According to TPSS, PdPtSi [#38] has a D(E) averaged from about 0.2 eV below to about 0.2 eV above E_F of 0.213 states/eV per atom.
At the PBEsol level, Cd2Pb3S4Se [#160] shows a formation energy from the elements of -0.53 eV per atom.